## GeMoSi3Ti3 (Pm, No. 6), +3% (001) biaxial strain, out-of-plane dimension fixed
PET-MAD-S 1.6 (machine-learned potential) results
energy relative to the unstrained cell: 27.74 meV/atom
mean in-plane stress, positive in tension: 9.407 GPa